formula & case & method & remark & result \\
\hline
In(acac)3 crystal & hypothetical molecular crystal isostructural with its chromium counterpart, space group P21/c, 4 formula units per primitive cell & r2SCAN+rVV10//rev-vdW-DF2 & the same calculation in rev-vdW-DF2 missed its lab check on differences between like compounds & static sublimation energy without vibrational contributions 147.3 kJ/mol; ΔH$_{subl}$ at T = 298 K 143.1 kJ/mol \\
AlMe2Cl adsorbed on AlN(0001), with three F for every four top Al atoms & 1.00 intact molecules per nm² & ωB97M-V//r2SCAN+rVV10 & not checked against measurements; the slab has an unscreened polarization field; at best metastable, as a reacted form is lower in r2SCAN+rVV10; a bond of the surface opens & E(adsorbate/surface) − E(surface) − ½E([AlMe2Cl]2) -2.50 eV \\
Mo(110)/BCC Ta(110) coincidence interface doped with F & substituting on the most open Mo site, one solute atom per 0.63 nm², matched at 9:8 surface cells, rotated by 19.5°, Ta strained by 1.1% and 1.1% & r2SCAN meta-GGA & not checked against measurements; an idealized interface, with no sites tried inside the Ta; an atom of the conductor has entered the other material; a lower, rearranged form isn't counted; the solute relaxes over 1 Å off that site & dopant or impurity segregation energy, bulk Mo substitutional site as zero (negative if trapped) -2.12 eV \\
the reaction Al(C2H5)Br2* → AlBr2* + C2H5* on Al-terminated Al3Ta(110) & - & rev-vdW-DF2 & this method puts whole depositions too far uphill & reaction energy for separately adsorbed reactants and products 0.53 eV \\
O vacancy with added H near the interface of SiO2 on the polar faces of GaN & SiO$_2$/GaN interface #1 (Ga-polar, (0001)), 0.7 Å on the amorphous SiO$_2$ side & r2SCAN meta-GGA & one site in one model; the passivant doesn't stay bonded at the defect; not checked against measurements & H binding energy E$_b$ (free-atom reference, E$_F$ at the GaN VBM, positive = bound) 3.27 eV \\
polar Pca2₁ HfO$_2$ with cation-site Ta and anion-site N fractions of 6.25% and 3.12% respectively & fully relaxed Hf$_{30}$Ta$_2$O$_{62}$N$_2$ supercell, one special quasi-random structure & DFT (PBEsol) & - & average clamped static dielectric constant 23.2; static dielectric constant along the long a axis at fixed strain 20.5; κ along b (static, fixed strain) 25.5; ε$_c$ at fixed strain (static, polar axis) 23.7 \\
wurtzite GaN with Hf on 6.25% of the cation sites and compensating vacancies on 2.08% of the cation sites & stress-free, one quasi-random Ga44Hf3N48 cell, single domain & DFT-LDA & not checked against measurements & e33 piezoelectric coefficient 0.95 C m⁻²; e31 piezoelectric coefficient -0.42 C m⁻²; e15 piezoelectric coefficient -0.31 C m⁻²; piezoelectric stress constant e$_{31}$,f of a clamped thin film -0.69 C m⁻² \\
single Zr atom on freestanding 1H-MoSe$_2$ monolayer with an Se divacancy formed by removing the top and bottom Se atoms of one column & adsorbed state, 79-atom supercell of the sheet & HSE06+rVV10 on r2SCAN+rVV10 geometries & - & highest occupied level relative to vacuum on the atom side -5.39 eV; lowest unoccupied eigenvalue aligned to the electrostatic vacuum potential on the atom's side -3.84 eV \\